Computed values

We ran PBEsol+DMFT on an arsenic dopant on an oxygen site (next to 1 Cu) in dicalcium cuprate in Immm, No. 71 (1 in 15) and found that its maximum dynamically screened moment of a d shell in the paramagnetic state is 0.018 μ_B and its max. instantaneous d moment is 0.570 μ_B.
We ran r²SCAN+rVV10 on a copper dopant on a zinc site in Zn$_4$RuSc$_2$ in P4/nmm, No. 129 (1 in 16) and found that its substitution energy E$_{sub}$ is 0.42 eV.
When a tellurium dopant on a phosphorus site (site 4 of 4) in Al$_6$P$_4$AsSb in Pm, No. 6 (1 in 16) is calculated with r²SCAN, the cell parameter a is 6.923 Å, the length of lattice vector b is 3.987 Å, the lattice parameter c is 9.788 Å, the ⟨d⟩ from the doped site to its 4 NNs is 2.688 Å and the ΔV/V (per-atom volumes) is 1.254 %.
When the (010) surface of Sn5HgSe6 in C2/m (6.3 Å film) is calculated with GGA-PBEsol, the mean distance to the closest neighbouring atom is 2.847 Å, the distance between the top and bottom atomic planes of the slab is 4.007 Å and the shortest interatomic contact is 2.793 Å.
We ran HSEsol on a platinum dopant on an iron site in Ir$_7$Fe in I4/mmm, No. 139 (1 in 4) and found that its average DOS within approximately ±0.4 eV of the Fermi level is 0.594 states/eV per atom, its spin polarization near E$_F$ is -1.28 % and its largest single-site spin moment (m$_{max}$) is 3.702 μ_B.
We ran MACE-MPA-0 (machine-learned potential) on neutral copper in an interstitial position in Zn$_3$Se$_2$Te in P3m1, No. 156 (24-atom cell, from the pure elements) and found that its defect formation energy is 1.45 eV.
When a (100)-oriented surface of NiMn$_3$ in I4/mmm, No. 139 (5.2 Å film) is calculated with PBEsol+DMFT, the maximum dynamically screened moment of a d shell in the paramagnetic state is 3.310 μ_B and the max. instantaneous d moment is 3.521 μ_B.
We ran MS0 on Al$_2$Cu$_2$Se$_2$TeS in P1, No. 1 and found that its E$_f$ is -0.64 eV/atom.
When a (100)-oriented surface of Ru$_2$SrBaO$_6$ in I$\bar{4}$2m, No. 121 (5.6 Å film) is calculated with HSE (remark: doubtful), the electron affinity χ is 3.60 eV.
We ran MACE-MPA-0 (machine-learned potential) on the (110) surface of PtNi2CuAl4 in P4mm (4.1 Å film) and found that its E$_{surf}$ is 1.32 J m⁻².
We ran r²SCAN on a (010)-oriented surface of iron chromium sulfide in C2/m, No. 12 (4.7 Å film) (remark: doubtful: the reference from which the result counts may be unsound) and found that its E$_{surf}$ is 0.21 J m⁻².
When the (100) surface of Hf4NbC5 in I4/m (10.8 Å film) is calculated with r²SCAN+SOC, the WF is 3.62 eV.
We ran MVS on a (001)-oriented surface of GaInZn in C2/m, No. 12 (11.9 Å film) (remark: doubtful: the run may have ended in a false, metastable or unconverged electronic or spin state) and found that its average DOS within approximately ±0.2 eV of the Fermi level is 0.362 states/eV per atom.
We ran r²SCAN on CdZnMg$_4$O$_6$ in Pm, No. 6 (remark: doubtful) and found that its hole conductivity effective mass (directional harmonic mean) is 1.306 m₀.
When Ag4Cu3Al in R3m is calculated with SevenNet-0 (machine-learned potential) (remark: without LO-TO splitting), the ω$_{max}$(Γ) is 311 cm⁻¹.
When In4SiCS2 in I-42m is calculated with MS2 (remark: doubtful: it includes the strain energy of another functional's geometry), the E$_f$ is 0.03 eV/atom.
We ran HSE on a (110)-oriented surface of Al$_2$Au$_7$Mg in I4/mmm, No. 139 (4.3 Å film) (remark: doubtful: it includes the strain energy of another functional's geometry) and found that its E$_{surf}$ is 0.79 J m⁻².
We ran GGA-PBEsol on the neutral platinum vacancy in lithium hexafluoroplatinate(IV) in P4$_2$/mnm, No. 136 (36-atom cell, from the pure elements) (remark: doubtful: the cell, or its vacuum, may be too small for this result) and found that its defect formation energy is 9.87 eV.
When neutral calcium on the barium site in CaBa$_4$F$_{10}$ in I4/m, No. 87 (30-atom cell, from the pure elements) is calculated with r²SCAN+D3(BJ)-ATM, the defect formation energy is 0.29 eV.
When S substituting for O (site 5 of 6) in SrNb2O6 in P21/c (1 in 24) is calculated with HSE, the substitution energy E$_{sub}$ is 3.98 eV.
We ran r²SCAN on Al$_2$Ga$_3$As$_3$PSb in C2, No. 5 and found that its calculated band gap is 1.06 eV.
When an aluminum dopant on a silicon site in Pd$_2$CaGeSi in I4mm, No. 107 (1 in 5) is calculated with r²SCAN, the substitution energy E$_{sub}$ is 0.07 eV.
When the (110) surface of Sc4FeGa in C2/c (12.5 Å film) is calculated with GGA-PBEsol, the calculated band gap is 0.00 eV.
When Ca2AgAu3Ge2S8 in P2 is calculated with GGA-PBEsol (remark: doubtful: the cell and its end members may not have kept one structure), the formation energy referenced to the I222 phases of CaAg$_2$GeS$_4$ and CaAu$_2$GeS$_4$ is 6.161 meV per atom.
When NiPtHf$_2$Si$_2$ in R3m, No. 160 is calculated with GGA-PBEsol, the hole conductivity effective mass (directional harmonic mean) is 0.717 m₀, the polycrystalline shear modulus in the Voigt-Reuss-Hill approximation is 77.84 GPa, the VRH Young's modulus is 202.3 GPa, the elastic stiffness constant C$_{11}$ is 272.1 GPa and the elastic stiffness constant C$_{12}$ is 120.6 GPa.
We ran r²SCAN on a neutral Pd-on-Nb antisite in Nb2Pd9Bi in P4/mmm (24-atom cell, from the pure elements) and found that its defect formation energy is 0.45 eV.
When MnCrTa$_4$ in P4/mmm, No. 123 is calculated with GGA-PBEsol, the average DOS within approximately ±0.4 eV of the Fermi level is 0.772 states/eV per atom.
We ran HSEsol on the (010) surface of Y3Sc2InN6 in Cmmm (14.2 Å film) and found that its calculated direct band gap is 1.293 eV.
We ran r²SCAN on the neutral silver vacancy (site 2 of 2) in Ag$_6$AuPd in P$\bar{6}$m2, No. 187 (24-atom cell) and found that its average outward breathing displacement of the defect's nearest neighbours is -0.032 Å and its largest host-atom relaxation distance is 0.090 Å.
We ran GGA-PBEsol on MgAl2B6 in P6/mmm and found that its average volume per atom is 8.7 Å3/atom.
We ran LDA on Ga$_3$InN$_2$As$_2$ in Pm, No. 6 and found that its average DOS within approximately ±0.4 eV of the Fermi level is 0.108 states/eV per atom.
We ran HSE on Cu$_5$AgPd$_2$ in I4/mmm, No. 139 and found that its average DOS within approximately ±0.4 eV of the Fermi level is 0.229 states/eV per atom.